| Formula | Symmetry | System | Functional | Remark | Specific surface energy [J m-2] |
|---|---|---|---|---|---|
| La2NH | R-3m | (10-17)-oriented surface | r2SCAN | perhaps lowered by a distortion | 0.8 |
| Rh2Th | P63/mmc | (10-11)-oriented surface | PBE | - | 1.4 |
| Pb2TlO2Br3 | C2/m | (001)-oriented surface, alternate slab termination | optB86b-vdW | may be polar | 0.5 |
| YPS4 | P-1 | (010)-oriented surface | r2SCAN+rVV10 | - | 0.2 |
| monoclinic GaTe | - | (20-1)-oriented surface | r2SCAN+rVV10 | - | 0.1 |
| SnPtAc | P21/c | (100)-oriented surface | r2SCAN+rVV10 | - | 0.9 |
| RuBa2 | Fm-3m | (311)-oriented surface | r2SCAN+rVV10 | perhaps lowered by a distortion | 0.6 |
| half-Heusler MgLiAs | - | (331)-oriented surface | r2SCAN+rVV10 | - | 0.8 |
| AlTl3F6 | C2/m | (001)-oriented surface, alternate slab termination | r2SCAN+rVV10 | - | 0.5 |
| SrB4O7 | Pmn21 | (110) surface | r2SCAN | - | 1.1 |
| SnPd2Y | Fm-3m | (111)-oriented surface | r2SCAN | - | 1.2 |
| Ir3La2Li | R-3m | (0001)-oriented surface, alternate slab termination | PBE | - | 1.1 |
| CsPd3Pb2 | P-3m1 | (0001) surface | r2SCAN+rVV10 | - | 0.5 |
| CsPt2P2 | I4/mmm | (103) surface | r2SCAN+rVV10 | - | 0.4 |
| Sn2Cu4Sr | I4/mcm | (100)-oriented surface | PBE | - | 0.8 |
| O3-TiNaO2 | R-3m | (10-14)-oriented surface | PBE | - | 0.6 |
| ThGa | Cmcm | (010) surface | PBE | - | 0.9 |
| Zr2HgH2 | I4/mmm | (102) surface | r2SCAN+rVV10 | - | 1.8 |
| Cu13Y2Ba2 | R-3m | (0001)-oriented surface | r2SCAN | - | 0.2 |
| AlAu6V2C | P2/m | (001)-oriented surface | r2SCAN | - | 0.8 |
| NiAs-type TiS | - | (11-20)-oriented surface | PBE | - | 1.2 |
| AcIr | Pm-3m | (210) surface | PBE | - | 0.7 |
| LiSiBO4 | I-4 | (100)-oriented surface | r2SCAN | - | 1.2 |
| LaB2N3 | C2221 | (110)-oriented surface | r2SCAN+rVV10 | - | 1.8 |